Computed values

At the optB88-vdW//rev-vdW-DF2 level, the decomposition of surface-bound CH3CH2I to surface-bound CH2CH2I and H on Ru(0001) with 2.9 coadsorbed PF3 per nm² (cell cross-section 1.02 nm^2) (remark: the same calculation in rev-vdW-DF2 missed its lab check on clean surfaces' barriers; an adsorbed state may be short-lived) shows an activation barrier for the back reaction starting from separately adsorbed products of 0.95 eV.
According to RPBE//rev-vdW-DF2, the splitting of surface-bound SiH4 into surface-bound SiH3 and H on the Ni/Si-terminated (111) face of NiSi already carrying 2.6 PF3 adsorbates per square nanometer (cell cross-section 1.16 nm^2) has an activation barrier for the back reaction starting from separately adsorbed products of 1.59 eV and a saddle-point energy with respect to the gaseous reactant of 0.62 eV.
According to r2SCAN+rVV10//rev-vdW-DF2, SiH2I2* dissociation to SiHI2* + H* on the (100) face of Ni-terminated δ-Ni2Si, axes chosen so that b < a < c, carrying 5.7 I per nm² (cell cross-section 1.05 nm^2) (remark: the same calculation in rev-vdW-DF2 missed its lab check on clean surfaces' barriers) has an activation barrier for the back reaction starting from separately adsorbed products of 0.69 eV, a saddle-point energy with respect to the gaseous reactant of -0.92 eV and a change in transition-state energy from the clean surface, with both energies relative to the gas of 1.84 eV.
At the optB88-vdW//rev-vdW-DF2 level, SiH2Cl2* dissociation into SiH2Cl* and Cl* on the Si-terminated (112) surface of tetragonal WSi2 with 18.5 preadsorbed W atoms per nm² (cell cross-section 1.24 nm^2) (remark: the same calculation in rev-vdW-DF2 missed its lab check on clean surfaces' barriers; an adsorbed state may be short-lived; the layer is metastable; only an estimate, as no saddle converged; further bonds break past the saddle) shows an activation barrier for the back reaction starting from separately adsorbed products of 1.29 eV.